{"formula": "[Cu(C5H5N)(H2O)4]²⁺ in aqueous solution", "case": "square pyramidal, doublet, ligand bound by 1 ring N; ligand, in any protonation state: pyridine", "xc": "B3LYP-D4/C-PCM with 12 explicit outer waters", "⟨r(Cu–N_ring)⟩ [angstrom]": 2.006, "average Cu–O distance to the coordinated water molecules [angstrom]": 2.082, "number of hydrogen bonds accepted from the solute by outer-shell water molecules": 8, "no. of H-bonds accepted from outer H₂O": 1}
{"formula": "[Cu(C2H3N3)(H2O)2]⁺ cation in water", "case": "T-shaped, singlet, ligand bound by 1 ring N, protonated at ring N; ligand, in any protonation state: 1,2,3-triazole", "xc": "B3LYP-D4/C-PCM with 12 explicit outer waters", "⟨r(Cu–N_ring)⟩ [angstrom]": 1.925, "average Cu–O distance to the coordinated water molecules [angstrom]": 2.115, "number of hydrogen bonds accepted from the solute by outer-shell water molecules": 5, "no. of H-bonds accepted from outer H₂O": 3}